- AgSn4Se5 (space group I4/m): r2SCAN+rVV10 DOS at the Fermi level (SOC included) 0.29 per eV per atom